process SnH₂(SiH₃)(g) + e⁻ → SnH(SiH₃)⁺(g, rearranged) + H(g) + 2e⁻ by PBE0-D3(BJ)//ωB97X-D3(BJ) (remark: not checked against measurements) => E_th (thermochemical, 0 K) 9.50 eV